First-principles data

Calculations on BeSiN2 (P-4m2) (temperature: 300, grain: 2) with r2SCAN meta-GGA yield a phonon thermal conductivity along the c axis at room temperature from r2SCAN Boltzmann transport calculations of 173.10 W m⁻¹ K⁻¹.